Calculated properties

## TaSi2, (001)-oriented film, thickness ≈ 9 Å
revPBE results
calculated VBM–CBM gap: 0.00 eV

## MoIr in R-3m
RPBE results
calculated VBM–CBM gap: 0.00 eV
lab value: MoIr (Pmma): band gap = 0 eV (a metal, no gap)